Simulation summary

formula & space group & functional & result \\
\hline
TiFeO$_3$ & Cc & r²SCAN+U & G 72 GPa; E-modulus 190 GPa \\
CuLuAs$_2$ & P4/nmm & r2SCAN & D$_{calc}$ 8.99 g cm⁻³; signed distance to the hull of all other phases (positive above) 2 meV per atom; atomisation energy per atom 4.32 eV/atom; density of states at the Fermi energy 0.20 per eV per atom \\